Calculated properties

[PBEsol] HfCuZn (P31m), substitutional Pd impurity at the Cu site (next to 6 Hf and 3 Zn), 1 out of 9: substitution energy = -0.90 eV
[HSE06] Sr2FeMoO6 (I4/m), (100) surface, 5.5 Å film: ionization potential = 3.99 eV
[vdW-DF2] PbSnS₂ (P2₁/c), substitutional In impurity at the Pb site, 1 out of 8 (remark: doubtful: it includes the strain energy of another functional's geometry): substitution energy = 0.86 eV
[SG4] Zr₅Rh₄Cu (P4/mmm), (110) face, slab thickness = 9.3 Å (remark: doubtful: it includes the strain energy of another functional's geometry): surface energy = 1.72 J/m²
[vdW-DF3-opt1] SrMgZnGa₂ (I4̄m2), (100) face, slab thickness = 6.5 Å (remark: doubtful: it includes the strain energy of another functional's geometry): surface energy = 1.04 J/m²
[HSE06] RuCo3NiAg3 (P1): net magnetic moment = 1.09 μB per atom
[PBEsol] In5N2As2Sb (Cm): lowest optical phonon at the zone centre (negative if imaginary) = 35.73 cm⁻¹
[optB88-vdW] Sr2PdNi3Sn4 (P-4m2), neutral Sn interstitial, 30-atom cell, from the pure elements (remark: doubtful: it includes the strain energy of another functional's geometry): formation energy = 2.14 eV